First-principles data

Formula & Space group & Theory & Result \\
\hline
HfTaV$_4$ & F-43m & r2SCAN & ħω_p (intraband, unscreened) 3.16 eV; lowest plasmon excitation energy 19.93 eV; solar absorptance α$_s$ (opaque) 37 %; luminous transmittance of a 10 nm thick film 10 %; mean ε2 over 800–2500 nm (interband only, no Drude term) 43 \\
CaPd9In2 & P4/mmm & r2SCAN & ħω_p (intraband, unscreened) 3.86 eV; minimum unscreened ħω_p over polarizations 3.51 eV; −ε′/ε″ (633 nm) 0.17; solar absorptance α$_s$ (opaque) 38 %; luminous transmittance of a 10 nm thick film 22 %; hyperbolic bandwidth 0.00 eV \\
La$_2$Mg$_4$PdCu & Amm2 & r2SCAN & ħω_p (intraband, unscreened) 3.06 eV; minimum unscreened ħω_p over polarizations 2.45 eV; lowest plasmon excitation energy 11.01 eV; −ε′/ε″ (633 nm) 0.46; solar absorptance α$_s$ (opaque) 36 %; luminous transmittance of a 10 nm thick film 25 % \\
La$_3$TiSb$_5$ & P6$_3$/mcm & r²SCAN+rVV10 & ħω_p (intraband, unscreened) 3.14 eV; minimum unscreened ħω_p over polarizations 2.01 eV; lowest plasmon excitation energy 14.56 eV; solar absorptance α$_s$ (opaque) 50 %; luminous transmittance of a 10 nm thick film 26 %; hyperbolic bandwidth 0.00 eV \\
TiIrZn$_2$ & Pmmn & r2SCAN & ħω_p (intraband, unscreened) 3.78 eV; minimum unscreened ħω_p over polarizations 2.96 eV; lowest plasmon excitation energy 16.13 eV; −ε′/ε″ (633 nm) 0.00; solar absorptance α$_s$ (opaque) 45 %; luminous transmittance of a 10 nm thick film 21 % \\
Sr$_3$Mg$_2$Au$_4$ & C2/m & r2SCAN & ħω_p (intraband, unscreened) 3.99 eV; minimum unscreened ħω_p over polarizations 3.43 eV; lowest plasmon excitation energy 8.15 eV; −ε′/ε″ (633 nm) 0.80; solar absorptance α$_s$ (opaque) 33 %; luminous transmittance of a 10 nm thick film 39 % \\
Y$_2$FePtC & P4/mmm & r2SCAN & ħω_p (intraband, unscreened) 3.60 eV; minimum unscreened ħω_p over polarizations 2.98 eV; lowest plasmon excitation energy 7.43 eV; solar absorptance α$_s$ (opaque) 49 %; luminous transmittance of a 10 nm thick film 27 %; hyperbolic bandwidth 0.00 eV \\
La$_3$Zn$_{11}$ & Immm & r2SCAN & ħω_p (intraband, unscreened) 3.08 eV; minimum unscreened ħω_p over polarizations 2.56 eV; lowest plasmon excitation energy 12.45 eV; −ε′/ε″ (633 nm) 0.26; solar absorptance α$_s$ (opaque) 34 %; luminous transmittance of a 10 nm thick film 18 % \\
Mg$_8$Pd$_2$In & C2/m & r2SCAN & ħω_p (intraband, unscreened) 5.19 eV; minimum unscreened ħω_p over polarizations 4.22 eV; lowest plasmon excitation energy 11.71 eV; −ε′/ε″ (633 nm) 1.1; solar absorptance α$_s$ (opaque) 23 %; luminous transmittance of a 10 nm thick film 21 % \\
Sr$_2$RhPtSn$_4$ & Amm2 & r2SCAN & ħω_p (intraband, unscreened) 4.46 eV; minimum unscreened ħω_p over polarizations 3.83 eV; lowest plasmon excitation energy 12.89 eV; solar absorptance α$_s$ (opaque) 47 %; luminous transmittance of a 10 nm thick film 34 %; hyperbolic bandwidth 0.00 eV \\
FeNi & C2/m & r2SCAN & ħω_p (intraband, unscreened) 6.53 eV; minimum unscreened ħω_p over polarizations 6.08 eV; lowest plasmon excitation energy 13.80 eV; −ε′/ε″ (633 nm) 0.19; solar absorptance α$_s$ (opaque) 35 %; luminous transmittance of a 10 nm thick film 19 % \\
Mg$_2$GaGe & Amm2 & r2SCAN & ħω_p (intraband, unscreened) 4.77 eV; minimum unscreened ħω_p over polarizations 3.90 eV; lowest plasmon excitation energy 13.99 eV; solar absorptance α$_s$ (opaque) 47 %; luminous transmittance of a 10 nm thick film 15 %; hyperbolic bandwidth 0.46 eV \\